DFT results

Calculations on an N atom (bonded to 2 C and Hf) of intact adsorbed HfCp(NMe2)3 on amorphous HfO2 surface at a coverage of 6.7 OH per nm² (adsorbate coverage of 0.84 per nm²) with PBEsol ΔSCF on r2SCAN+rVV10 geometries (remark: not checked against measurements; one small patch, and a learned potential made the glass; at best metastable, as a reacted form is lower; a bond of the surface opens) yield a core-level N 1s binding-energy shift (relative to N bonded to 2 C and Hf in gaseous HfCp(NMe2)3, a mean over 3 such atoms) of -0.72 eV.